DFT results

Calculations on a (10-10)-oriented LaNiIn surface (P-62m, #189) (terminated by La over Ni) with DFT (r2SCAN) yield an outer atoms move out from slab middle (La) of -0.22 Å.
With r2SCAN+U, we obtain for a (100)-oriented cubic rubidium trichloromanganate surface (terminated by RbCl over MnCl2 and, on the other side, terminated by MnCl2 over RbCl) a mean surface energy of 0.25 J/m² and a mean tensile surface stress averaged over directions of 0.5 N/m.